Computed values

1. 3C-SiC, Ti<sub>Si</sub>, neutral defects at 1e20 cm⁻³: PBEsol (partly with r2SCAN force constants) + T-matrix and Boltzmann transport (remark: the same calculation in r2SCAN missed its lab check; from a small supercell, whose images affect the defect strongly) mean phonon-defect scattering rate τ⁻¹ at a frequency of 2 THz 0.21 ns⁻¹, mean phonon-defect scattering rate τ⁻¹ at a frequency of 3 THz 1.2 ns⁻¹, mean phonon-defect scattering rate τ⁻¹ at a frequency of 4 THz 5.3 ns⁻¹, mean phonon-defect scattering rate τ⁻¹ at a frequency of 6 THz 120 ns⁻¹, mean phonon-defect scattering rate τ⁻¹ at a frequency of 8 THz 120 ns⁻¹, mean phonon-defect scattering rate τ⁻¹ at a frequency of 12 THz 51 ns⁻¹